[PBEsol ΔSCF on r2SCAN+rVV10 geometries] (0001) face of ruthenium with 25% of its hcp hollows filled by oxygen in a 2×2 superstructure, C atom (bonded to H, 2 C and Hf; one of 10 alike) of intact adsorbed HfCp2Cl2, adsorbed at an areal density of 0.99/nm² (remark: its lab check passed, but had no case like this): C 1s binding energy (referenced to the Fermi level, calibrated to one measured line) = 284.38 eV
[HSE06 ΔSCF on r2SCAN+rVV10 geometries] beta-Si3N4 (0001) (clean surface), C atom (bonded to 3 H and Al) of intact adsorbed AlMe3, adsorbed at an areal density of 0.67/nm² (remark: its lab check passed, but had no case like this; the surface is metastable, as it has a lower form; at best metastable, as a reacted form is lower): BE(C 1s) relative to E_vac of the surface prior to adsorption (single-line experimental calibration) = 290.40 eV
[HSE06 ΔSCF on r2SCAN+rVV10 geometries] hydroxylated m-HfO2(-111) with terminal and bridging OH coverages of 2.3 and 2.3 nm⁻², C atom (bonded to 2 H, N and C; one of 2 alike) of intact adsorbed trimethyl(pyrrolidino)silane, adsorbed at an areal density of 0.76/nm² (remark: its lab check passed, but had no case like this): BE(C 1s) relative to E_vac of the surface prior to adsorption (single-line experimental calibration) = 290.72 eV
[r2SCAN ΔSCF on r2SCAN+rVV10 geometries] clean NiAl(110) surface, C atom (in CO; bonded to O, and to Ni of the surface) of reacted Mo(CO)6 (split into C5MoO5 (on Al and Ni) and CO (on Ni)), adsorbed at an areal density of 1.08/nm² (remark: its lab check passed, but had no case like this; other products may be lower): C 1s binding energy (referenced to the Fermi level, calibrated to one measured line) = 286.15 eV
[r2SCAN ΔSCF on r2SCAN+rVV10 geometries] silanol-terminated SiO2 (α-cristobalite, (101) face) with 4.9 single ≡Si–OH sites per nm², C atom (in C2H7HfO3Zn; bonded to 2 H, C and Zn) of the adsorbed product of the step Hf-O-H* + ZnEt2 → Hf-O-ZnEt* + C2H6 (earlier: HfCl4 binds at O-H and loses Cl as HCl, then H2O replaces the grafted group's Cl with OH, releasing HCl (three times)), adsorbed at an areal density of 0.61/nm² (remark: its lab check passed, but had no case like this; the product may have lower forms): BE(C 1s) relative to E_vac of the surface prior to adsorption (single-line experimental calibration) = 289.52 eV
[PBEsol ΔSCF on r2SCAN+rVV10 geometries] clean (110) surface of molybdenum, C atom (in C8H13Pt; bonded to 3 C, and to Mo of the surface) of the adsorbed product of the step Pt(MeCp)Me3 → Pt(MeCp)Me2* + Me*, adsorbed at an areal density of 0.89/nm² (remark: its lab check passed, but had no case like this; the product may have lower forms): C 1s binding energy (referenced to the Fermi level, calibrated to one measured line) = 284.20 eV
[RPBE ΔSCF on r2SCAN+rVV10 geometries] gaseous dicarbonyl(cyclopentadienyl)cobalt (CoCp(CO)2), C atom (bonded to H, 2 C and Co; one of 5 alike), one molecule in free space: binding energy E_b of the carbon 1s level with respect to the vacuum level on a scale anchored to one measured peak = 290.79 eV, XPS chemical shift of C 1s vs. C bonded to 4 H in CH4(g) = -0.05 eV
[PBEsol ΔSCF on r2SCAN+rVV10 geometries] bare Si(100) p(2×2) surface with tilted dimers, C atom (bonded to H and 2 C) of intact adsorbed hexafluoroacetylacetone (enol), adsorbed at an areal density of 0.85/nm² (remark: its lab check passed, but had no case like this; less sure, as electrons probably drifted into a level that the hole pulls down): BE(C 1s) relative to E_vac of the surface prior to adsorption (single-line experimental calibration) = 289.71 eV